compound, space group, functional, unit-cell edge length a [Å], lattice parameter b [Å], c-axis lattice parameter [Å], cell angle beta (conventional cell) [degrees]
V3CuP4O16, Pm, PBE+U, 4.935, 5.928, 10.00, 91.90